DFT results

Task: estimate the PET-OMat-S (machine-learned potential) result for Nb₂Ta (Fd-3m).
Answer: Hill-averaged shear modulus GH 35.72 GPa, aggregate Young's modulus Y (VRH) 100.4 GPa, elastic stiffness coefficient c11 215.6 GPa, elastic stiffness coefficient c12 159.5 GPa, elastic stiffness coefficient c44 42.02 GPa and ν (Hill average) 0.406

Task: estimate the PET-OMat-S (machine-learned potential) result for Ni₃In₂As (R-3m).
Answer: lowest q = 0 optical phonon frequency ν_opt (minus sign if imaginary) -80.80 cm^-1

Q: What does optB88-vdW give for ZnPd₂Ag (Fm-3m) (initially in the Fm-3m phase)?
A: The calculated band gap is 0.00 eV.

Q: What does DFT-PBEsol give for UNa₄O₅ (I4/m) (+2.25% axial strain in the [001] direction)?
A: The lowest q = 0 optical phonon frequency ν_opt (minus sign if imaginary) is 115.7 cm^-1, the orientationally averaged electronic relative permittivity εr,∞ is 3.518, the direction-averaged n(0) is 1.876 and the birefringence Δn (ne − no) is 0.109.

Task: estimate the DFT-PBEsol result for MoCrNb₄B₄ (P4/m) (constrained to the Nb₄CrFeB₄ lattice).
Answer: calculated band gap 0.00 eV

Q: What does DFT-PBEsol give for Al₄InPAs₄ (Imm2)?
A: The Hill-averaged shear modulus GH is 37.09 GPa, the aggregate Young's modulus Y (VRH) is 94.85 GPa, the ν (Hill average) is 0.279, the estimated Vickers hardness (empirical correlation) is 5.600 GPa and the longitudinal wave velocity of the polycrystalline aggregate is 5.543 km/s.

Q: What does hybrid DFT (HSE06) give for Ti₂Hf₃Se₉Te (P3m1) (at a pressure of 1.5 GPa)?
A: The calculated band gap is 0.00 eV.

Task: estimate the PET-OMat-S (machine-learned potential) result for MnPt₅ (P4/mmm) (remark: not the ground state).
Answer: K0 177 GPa

Q: What does hybrid DFT (HSE06) give for WMnFeAl (F-43m) (remark: doubtful: it includes the strain energy of another functional's geometry)?
A: The formation energy per atom is 0.36 eV per atom.

Q: What does r²SCAN+rVV10 give for GeSnSSe₃ (Cm)?
A: The hole effective mass (harmonic mean over directions) is 0.471 m_e.

Q: What does DFT (r2SCAN) give for CdCN2 (R-3m) (+3.6% shear strain between [11-20] and [0001])?
A: The strain energy per atom is 0.611 meV per atom and the stress in shear is 0.382 GPa.

Task: estimate the MACE-MPA-0 (machine-learned potential) result for Co₂LaSiN (Cmcm) (remark: without LO-TO splitting).
Answer: highest optical phonon frequency at Γ 559 cm^-1

Q: What does hybrid DFT (HSE06) give for AlWO₄ (C2/m) (+2.4% (001) biaxial strain, out-of-plane dimension fixed)?
A: The mean nearest-neighbour distance is 1.929 angstrom, the shortest bond length from Al to its first coordination sphere is 1.924 angstrom and the longest Al bond length in the first coordination shell is 1.962 angstrom.

Q: What does N12 give for Sc2HfZr3Al6 (P1)?
A: The electronic density of states near the Fermi level (within about 0.4 eV) is 0.777 states/eV per atom.

Task: estimate the LDA+SOC result for TaW (Cmme) (constrained to the WMo lattice) (remark: doubtful).
Answer: Fermi velocity averaged over the Fermi surface 6.004 10⁵ m/s

Q: What does DFT (r2SCAN) give for GaIn₅N₅As (Cm) (-1% (001) biaxial strain)?
A: The electronic density of states near the Fermi level (within about 0.4 eV) is 0.066 states/eV per atom, the strain energy per atom is 2.047 meV per atom and the average in-plane normal stress (+ tensile, − compressive) is -1.938 GPa.

Q: What does r²SCAN+rVV10 give for Fe6InSi (R-3m)?
A: The calculated band gap is 0.00 eV.

Q: What does DSH give for C₁₀H₈N₂S₂ (P2₁/c) (at a pressure of 6 GPa)?
A: The calculated band gap is 3.88 eV.

Q: What does PET-MAD-S 1.6 (machine-learned potential) give for TaRb₂FrTe₄ (P-42c) (P222 atomic arrangement with 33% mixed pairs)?
A: The highest Gamma-point phonon wavenumber of the calculated cell is 216.3 cm^-1 and the total energy with respect to the I-42m-ordered phase is 8.737 meV per atom.

Q: What does r²SCAN+rVV10 give for LiPd₈ (I4/mmm)?
A: The atomic volume is 14.4 Å3/atom.

Q: What does DFT (r2SCAN) give for vacancy-ordered double perovskite Rb₂SeBr₆ (at a pressure of 2 GPa)?
A: The average electron effective mass is 0.31 m_e.

Q: What does DFT-PBEsol give for Al₂CdO₄ (P-42m) (constrained to the CdGa₂O₄ lattice)?
A: The Hill-averaged shear modulus GH is 41.76 GPa, the aggregate Young's modulus Y (VRH) is 107.6 GPa, the elastic stiffness coefficient c11 is 117.6 GPa, the elastic stiffness coefficient c12 is 81.04 GPa and the elastic stiffness coefficient c13 is 56.14 GPa.

Task: estimate the DFT-PBEsol result for Ni₃Pt₄Pd (I4/mmm).
Answer: S-wave velocity of the polycrystalline material 2.398 km/s and Debye temperature ΘD from the average sound velocity 337.4 K

Q: What does hybrid DFT (HSE06) give for Ga₂S₂Te (I4₁md) (+1% axial strain in the [100] direction) (remark: doubtful: the cell may not be fully relaxed)?
A: The average electron effective mass is 0.43 m_e.